formula & symmetry & functional & formation energy [eV per atom] \\
\hline
FeRuCoNi & Fmmm & PET-OMat-S (machine-learned potential) & 0.09 \\